Simulation summary

Calculations on AlC2N4Na (space group Pnnm) with B3LYP yield a computed band gap of 5.03 eV.